First-principles data

Q: What does DFT-HSE06 give for Zr₂Ru₃NiSi₃ (space group Amm2, orthorhombic)?
A: The volume per atom is 14.6 Å^3/atom.

Task: estimate the PET-OMAD-S (machine-learned potential) result for Sb₄In₂Se₃S₅Cl₂ (space group P1, triclinic).
Answer: volume per atom 22.9 Å^3/atom